Simulation summary

r²SCAN+rVV10 run on initially bare diamond(100), with symmetric dimers (2×1), after adsorbing 7.9 Cl per nm², removal of one surface atom as CCl4(g), 1.01 nm² cell (remark: not checked against measurements; an upper bound; r2SCAN+rVV10's magnetism here may be an artefact) finished: removal energy (at the easiest site found, with any ligands taken from the surface) = 9.76 eV
RPBE//r²SCAN+rVV10 run on initially bare InP(110), after adsorbing 16.3 F per nm², removal of one surface atom as InF(g), 1.47 nm² cell (remark: not checked against measurements; a rebuilt layer, which a real surface needn't reach; an upper bound) finished: removal energy (at the easiest site found, with any ligands taken from the surface) = 2.65 eV
rev-vdW-DF2//r²SCAN+rVV10 run on 4H-SiC(0001̄) with one H per top C atom, after an uptake of 6.1 H nm⁻², removal of one surface atom as SiH3(g), 0.98 nm² cell (remark: not checked against measurements; a rebuilt layer, which a real surface needn't reach; an upper bound; on the hexagonally stacked one of this polytype's two terraces) finished: removal energy (at the easiest site found, with any ligands taken from the surface) = 3.53 eV
rev-vdW-DF2//r²SCAN+rVV10 run on hydroxylated α-Al2O3(1-102), with 4.1 terminal OH and 4.1 bridging OH per nm², after adsorbing 3.3 HCl per nm², removal of one surface atom as AlCl3(g), 1.22 nm² cell (remark: not checked against measurements; an upper bound; the starting surface has a lower form) finished: removal energy (at the easiest site found, with any ligands taken from the surface) = 5.50 eV
rev-vdW-DF2//r²SCAN+rVV10 run on O adsorbed on clean cubic TaN(100), coverage 10.4 nm⁻², removal of one surface atom as TaO2(g), 0.77 nm² cell (remark: not checked against measurements; a lower structure may exist; a rebuilt layer, which a real surface needn't reach; an upper bound; r2SCAN+rVV10's magnetism here may be an artefact; the slab may be too thin; the starting surface has a lower form) finished: removal energy (at the easiest site found, with any ligands taken from the surface) = 8.62 eV
RPBE//r²SCAN+rVV10 run on Ag(100) surface carrying 3.0 adsorbed oxygen atoms per nm², with no termination before adsorption, removal of one surface atom as Ag(g), 1.33 nm² cell (remark: not checked against measurements; an upper bound) finished: removal energy (at the easiest site found, with any ligands taken from the surface) = 2.27 eV
rev-vdW-DF2//r²SCAN+rVV10 run on m-HfO₂(1̄11), initially bare, θ(HBr) = 10.7 nm⁻², removal of one surface atom as HfBr4(g), 1.31 nm² cell (remark: not checked against measurements; a rebuilt layer, which a real surface needn't reach; an upper bound) finished: removal energy (at the easiest site found, with any ligands taken from the surface) = 3.15 eV
RPBE//r²SCAN+rVV10 run on ZrN(100), initially unterminated, after 9.5 N/nm² were exchanged for 2 O each, removal of one surface atom as Zr(g), 0.84 nm² cell (remark: not checked against measurements; a rebuilt layer, which a real surface needn't reach; an upper bound; the slab may be too thin) finished: removal energy (at the easiest site found, with any ligands taken from the surface) = 7.22 eV
rev-vdW-DF2//r²SCAN+rVV10 run on initially bare Si(111), with adatoms and rest atoms (2×2), after adsorbing 19.5 F per nm², removal of one surface atom as SiF2(g), 1.53 nm² cell (remark: not checked against measurements; a rebuilt layer, which a real surface needn't reach; an upper bound) finished: removal energy (at the easiest site found, with any ligands taken from the surface) = 1.83 eV
r²SCAN+rVV10 run on HF-exposed β-Si₃N₄(101̄0) with 4.5 NH₂/nm² and 4.5 NH/nm², after 1.5 HF/nm² had adsorbed, removal of one surface atom as NH3(g), 1.32 nm² cell (remark: not checked against measurements; an upper bound) finished: removal energy (at the easiest site found, with any ligands taken from the surface) = 0.48 eV
HSE06//r²SCAN+rVV10 run on Ge(111) bearing one H per top Ge atom, following adsorption of 6.4 H per nm², removal of one surface atom as GeH2(g), 1.25 nm² cell (remark: not checked against measurements; a rebuilt layer, which a real surface needn't reach; an upper bound) finished: removal energy (at the easiest site found, with any ligands taken from the surface) = 2.09 eV
r²SCAN+rVV10 run on initially bare hexagonal La2O3(0001), after adsorbing 5.8 HF per nm², removal of one surface atom as H2O(g), 1.20 nm² cell (remark: not checked against measurements; a rebuilt layer, which a real surface needn't reach; an upper bound) finished: removal energy (at the easiest site found, with any ligands taken from the surface) = 2.52 eV